Simulation summary

Ni3 Se4 V1 (space group No. 111) by HSE06 → V/N 18.9 Å^3/atom
Cu5 Fe1 (space group No. 65) by PBEsol → mean density of states in a window of roughly ±0.2 eV centred on EF 0.791 states/eV per atom, spin polarization P close to the Fermi level -65.28 %, largest local spin magnetic moment μ_spin 2.655 μB
tin(II) bromide (space group No. 136) by PET-MAD-S 1.6 (machine-learned potential) (remark: doubtful: it includes the strain energy of another functional's geometry) → E_f -0.91 eV atom⁻¹; vs measured: SnBr2 (Pnma): formation enthalpy -61.5 kcal/mol
Co1 Ru8 (space group No. 139), using the CoNi8 cell parameters by PBEsol → average nearest-neighbor distance 2.420 angstrom, average nearest-neighbor distance at the 12-coordinate Ru site 2.451 angstrom